Calculations on In6AuAg2Ni3Pd3 in #146 with DFT-r2SCAN yield a formation energy of -0.26 eV atom⁻¹.

With DFT-PBEsol, we obtain for In3Ga3P2As4 in Pm a formation energy of -0.24 eV atom⁻¹.

Calculations on BPSe4 in #82 with DFT-PBEsol yield a formation energy of -0.08 eV atom⁻¹.

Calculations on zirconium titanium telluride (ZrTiTe3) in #11 with DFT-PBEsol yield a formation energy of -0.85 eV atom⁻¹.